amorphous SiO2 of ordinary density, built by bond switching, reaction Si-O + H2 → Si-H + H-O of one molecule with one Si-O bond, at one 1.6 Å bond picked as typical, with the attacked Si bonded to 4 O, and the leaving O to 2 Si at an angle of 147° to the bond / rev-vdW-DF2 on r2SCAN+rVV10 geometries (remark: barely checked against measurements; the glass is a bond-switching model; probably about 0.2 eV too low, to judge by coupled cluster on molecules) / transition-state energy (relative to the free gas and the empty glass) 2.83 eV / activation barrier (from the molecule's lowest state beside the bond) 2.96 eV